1. TiTaNb6 (space group Amm2, #38), on the lattice of TiTaW6: r2SCAN+SOC density of states within about 0.2 eV of the Fermi level 1.341 states/eV per atom
2. Hf2Ir (space group I4/mmm, #139): HSE06 (remark: without LO-TO splitting) top optical phonon 189 cm-1
3. Ti4CuAl5 (space group P-6m2, #187): EAM (force field) (remark: without LO-TO splitting) top optical phonon 285 cm-1
4. Ta2V2W3 (space group R-3m): r²SCAN density of states within about 0.2 eV of the Fermi level 0.990 states/eV per atom
5. TiWSi (space group Pnma, #62): HISS volume 15 Å³/atom
6. δ′-dititanium nitride, +2% biaxial strain in the (001) plane: HSE06 lowest optical phonon at the zone centre (negative if imaginary) 224.1 cm⁻¹
7. Ba3VSe5 (space group I4/mcm): r²SCAN largest spin moment on one atom 1.035 μB
8. MnRe2FeB4 (space group Pm, #6): r²SCAN volume 9 Å³/atom
9. YNiP (space group P6_3/mmc, #194): PBEsol volume 16 Å³/atom
10. Cd3Sn3Se2Te4 (space group C2/m, #12): r²SCAN (remark: without LO-TO splitting) top optical phonon 132 cm-1
11. Ti5WSb2 (space group P-4m2, #115): PET-OMat-S (machine-learned potential) elastic constant C44 35.89 GPa, Poisson's ratio (Hill average) 0.326
12. BaMgOS (space group P63mc): PBEsol+U+D4 elastic constant C13 44.73 GPa, elastic constant C33 78.33 GPa, elastic constant C44 31.07 GPa, Poisson's ratio (Hill average) 0.317, longitudinal speed of sound in a polycrystal 4.840 km/s, transverse speed of sound in a polycrystal 2.506 km/s